Calculated properties

According to B3LYP-D4/C-PCM, the second intermediate in the aqueous cleavage of the In-O bond of In(OH)2(H2O)-OSi(OH)3 (a cluster model of a silicate of In) by HF2⁻ (3 further explicit waters, etchant at 1 mol/L, a path on which the metal first binds the new group; at this point: with the bond whole and a new group other than water on the metal) has an In–O(leaving group) distance of 2.175 Å.